{"compound": "InAl5P5Sb", "space_group": "Cm, no. 8", "system": "substitutional arsenic impurity at the phosphorus site (site 2 of 5), 1 out of 15", "method": "r²SCAN", "lattice parameter a [Å]": 13.31, "unit-cell parameter b [Å]": 4.003, "lattice constant c [Å]": 11.34, "⟨d⟩ from the doped site to its 4 NNs [Å]": 2.495, "volume change per atom [%]": 0.597}
{"compound": "In2GaP2Sb", "space_group": "Imm2, no. 44", "system": "substitutional lead impurity at the gallium site, 1 out of 5", "method": "r²SCAN", "lattice parameter a [Å]": 4.265, "unit-cell parameter b [Å]": 12.74, "lattice constant c [Å]": 6.047, "⟨d⟩ from the doped site to its 4 NNs [Å]": 2.798, "volume change per atom [%]": 2.994}
{"compound": "chalcopyrite CuInS2", "system": "substitutional lutetium impurity at the indium site, 1 out of 8", "method": "r²SCAN", "lattice parameter a [Å]": 5.526, "lattice constant c [Å]": 11.18, "⟨d⟩ from the doped site to its 4 NNs [Å]": 2.545, "volume change per atom [%]": 0.610}
{"compound": "Cs2GeF2Cl4", "space_group": "I4/mmm", "system": "Ga substituting for Ge, 1 in 4", "method": "r²SCAN", "lattice parameter a [Å]": 6.908, "lattice constant c [Å]": 10.54, "⟨d⟩ from the doped site to its 2 NNs [Å]": 1.854, "volume change per atom [%]": -1.767}
{"compound": "Ca2Zn2SiGe", "space_group": "P-6m2, no. 187", "method": "r²SCAN", "lattice parameter a [Å]": 4.227, "lattice constant c [Å]": 8.271, "crystal density [g cm⁻³]": 4.044, "⟨d_NN⟩ [Å]": 2.691, "minimum interatomic distance [Å]": 2.440}
{"compound": "BaNb7O9", "space_group": "P4/mmm", "system": "C substituting for O (site 3 of 4), 5.56% C", "method": "r²SCAN", "lattice parameter a [Å]": 4.207, "lattice constant c [Å]": 12.46, "⟨d⟩ from the doped site to its 4 NNs [Å]": 2.077, "volume change per atom [%]": 0.461}
{"compound": "CsCuBr3", "space_group": "C2221", "system": "Ag substituting for Cu, 1 in 8", "method": "HSE", "lattice parameter a [Å]": 7.866, "unit-cell parameter b [Å]": 13.03, "lattice constant c [Å]": 13.14, "⟨d⟩ from the doped site to its 4 NNs [Å]": 2.637, "volume change per atom [%]": 0.896}
{"compound": "SrRh6As4", "space_group": "P-6m2, no. 187", "system": "substitutional silicon impurity at the arsenic site (9-fold site), 1 out of 12", "method": "r²SCAN", "lattice parameter a [Å]": 7.230, "lattice constant c [Å]": 3.820, "⟨d⟩ from the doped site to its 9 NNs [Å]": 2.486, "volume change per atom [%]": -0.731}
{"compound": "α-As2Te3", "space_group": "C2/m", "system": "Fe substituting for As (6-fold site), 1 in 12", "method": "r²SCAN+rVV10", "lattice parameter a [Å]": 14.61, "unit-cell parameter b [Å]": 3.997, "lattice constant c [Å]": 9.947, "⟨d⟩ from the doped site to its 6 NNs [Å]": 2.760, "volume change per atom [%]": -1.675}
{"compound": "ZrPd5Zn4", "space_group": "P4/mmm", "system": "Al substituting for Zn (site 2 of 2), 1 in 16", "method": "r²SCAN", "lattice parameter a [Å]": 3.033, "lattice constant c [Å]": 16.05, "⟨d⟩ from the doped site to its 8 NNs [Å]": 2.600, "volume change per atom [%]": 0.098}
{"compound": "chalcopyrite AgAlS2", "system": "substitutional titanium impurity at the silver site, 1 out of 10", "method": "r²SCAN", "lattice parameter a [Å]": 5.725, "lattice constant c [Å]": 10.35, "⟨d⟩ from the doped site to its 4 NNs [Å]": 2.511, "volume change per atom [%]": -0.150}
{"compound": "4H-SnS2", "space_group": "P63mc, no. 186", "system": "substitutional chromium impurity at the tin site, 1 out of 8", "method": "r²SCAN+rVV10", "lattice parameter a [Å]": 3.656, "lattice constant c [Å]": 11.48, "⟨d⟩ from the doped site to its 6 NNs [Å]": 2.432, "volume change per atom [%]": -4.100}
{"compound": "Cd3Zn4O7", "space_group": "Cm, no. 8", "system": "substitutional aluminum impurity at the zinc site (site 4 of 4), 1 out of 8", "method": "r²SCAN", "lattice parameter a [Å]": 14.58, "unit-cell parameter b [Å]": 3.327, "lattice constant c [Å]": 8.263, "⟨d⟩ from the doped site to its 4 NNs [Å]": 1.796, "volume change per atom [%]": -0.723}
{"compound": "Ga2Al4P3As3", "space_group": "Pmm2, no. 25", "system": "substitutional germanium impurity at the gallium site (next to 2 As and 2 P), 1 out of 4", "method": "r²SCAN", "lattice parameter a [Å]": 3.966, "unit-cell parameter b [Å]": 3.945, "lattice constant c [Å]": 16.65, "⟨d⟩ from the doped site to its 4 NNs [Å]": 2.451, "volume change per atom [%]": 0.412}
{"compound": "CaYNi4Si4", "space_group": "Cmmm, no. 65", "system": "substitutional gold impurity at the nickel site, 1 out of 12", "method": "r²SCAN", "lattice parameter a [Å]": 5.617, "unit-cell parameter b [Å]": 5.636, "lattice constant c [Å]": 9.634, "⟨d⟩ from the doped site to its 4 NNs [Å]": 2.458, "volume change per atom [%]": 1.855}
{"compound": "AgCuPS4", "space_group": "I-4, no. 82", "method": "r²SCAN", "lattice parameter a [Å]": 5.929, "lattice constant c [Å]": 8.613}
{"compound": "NbNi2Sn", "system": "thin film exposing the (110) face, roughly 11 angstroms thick", "method": "GGA-PBEsol", "lattice parameter a [Å]": 4.327, "unit-cell parameter b [Å]": 6.119, "⟨d_NN⟩ [Å]": 2.563, "geometric thickness (center to center of the outermost atoms) [Å]": 9.299}
{"compound": "A15 Nb3Al", "space_group": "Pm-3n", "system": "Mg substituting for Al, 1 in 16", "method": "r²SCAN", "lattice parameter a [Å]": 5.190, "⟨d⟩ from the doped site to its 12 NNs [Å]": 2.975, "volume change per atom [%]": 0.365}
{"compound": "Sn2Pt2S3Se5", "space_group": "P3m1", "method": "r²SCAN+rVV10", "lattice parameter a [Å]": 3.712, "lattice constant c [Å]": 22.68}
{"compound": "TeSe2", "space_group": "P-3m1, no. 164", "method": "rev-vdW-DF2", "lattice parameter a [Å]": 3.979, "lattice constant c [Å]": 5.906, "crystal density [g cm⁻³]": 5.853, "⟨d_NN⟩ [Å]": 2.853, "Te–neighbour distance averaged over the 6 closest atoms [Å]": 2.853}
{"compound": "LaCu2BiO2Te2", "space_group": "P4mm, no. 99", "method": "r²SCAN", "lattice parameter a [Å]": 4.113, "lattice constant c [Å]": 9.483}
{"compound": "ZrGe2", "space_group": "P6222, no. 180", "method": "r²SCAN", "lattice parameter a [Å]": 5.146, "lattice constant c [Å]": 7.093, "crystal density [g cm⁻³]": 7.243, "⟨d_NN⟩ [Å]": 2.785, "Zr–neighbour distance averaged over the 10 closest atoms [Å]": 2.902}
{"compound": "MnFeSi", "space_group": "P-62m", "method": "GGA-PBEsol", "lattice parameter a [Å]": 6.297, "lattice constant c [Å]": 3.003, "crystal density [g cm⁻³]": 6.710, "⟨d_NN⟩ [Å]": 2.334, "minimum interatomic distance [Å]": 2.245}
{"compound": "CuSiO3", "space_group": "Pmma, no. 51", "system": "substitutional aluminum impurity at the silicon site, 12.5% Al doping", "method": "r²SCAN+rVV10", "remark": "not the ground state", "lattice parameter a [Å]": 8.437, "unit-cell parameter b [Å]": 2.838, "lattice constant c [Å]": 4.651, "⟨d⟩ from the doped site to its 4 NNs [Å]": 1.762, "volume change per atom [%]": -0.600}
{"compound": "In2Al2As3Sb", "space_group": "Amm2, no. 38", "system": "substitutional zinc impurity at the aluminum site, 8.33% Zn doping", "method": "r²SCAN", "lattice parameter a [Å]": 4.187, "unit-cell parameter b [Å]": 8.533, "lattice constant c [Å]": 12.10, "⟨d⟩ from the doped site to its 4 NNs [Å]": 2.515, "volume change per atom [%]": -0.279}
{"compound": "VPdNi4", "space_group": "F-43m, no. 216", "method": "r²SCAN", "lattice parameter a [Å]": 6.530, "crystal density [g cm⁻³]": 9.355, "⟨d_NN⟩ [Å]": 2.439, "Pd–neighbour distance averaged over the 16 closest atoms [Å]": 2.737}
{"compound": "Ga5NPAs3", "space_group": "Imm2, no. 44", "method": "HSE", "lattice parameter a [Å]": 3.832, "unit-cell parameter b [Å]": 3.832, "lattice constant c [Å]": 26.77, "crystal density [g cm⁻³]": 5.224, "⟨d_NN⟩ [Å]": 2.309, "minimum interatomic distance [Å]": 2.124}
{"compound": "LaHBr2", "space_group": "P63/mmc, no. 194", "method": "r²SCAN+D3(BJ)", "lattice parameter a [Å]": 4.094, "lattice constant c [Å]": 14.00}
{"compound": "Rb2KAt3", "space_group": "P-3m1", "method": "HSE", "lattice parameter a [Å]": 5.319, "lattice constant c [Å]": 13.05, "crystal density [g cm⁻³]": 4.363, "⟨d_NN⟩ [Å]": 3.745, "minimum interatomic distance [Å]": 3.692}
{"compound": "K3BAs2", "space_group": "C2/c, no. 15", "system": "substitutional tellurium impurity at the arsenic site, 1 out of 8", "method": "HSE", "lattice parameter a [Å]": 9.725, "unit-cell parameter b [Å]": 9.280, "lattice constant c [Å]": 9.218, "mean dopant–nearest-neighbour distance [Å]": 2.203, "volume change per atom [%]": 2.077}
{"compound": "RhMnSe4", "space_group": "P-1, no. 2", "method": "rev-vdW-DF2", "lattice parameter a [Å]": 3.606, "unit-cell parameter b [Å]": 6.170, "lattice constant c [Å]": 6.366, "crystal density [g cm⁻³]": 6.679, "⟨d_NN⟩ [Å]": 2.471, "Rh–neighbour distance averaged over the 6 closest atoms [Å]": 2.495}
{"compound": "BaPbHf2O6", "space_group": "Amm2, no. 38", "method": "HSE", "lattice parameter a [Å]": 8.316, "unit-cell parameter b [Å]": 5.870, "lattice constant c [Å]": 5.932}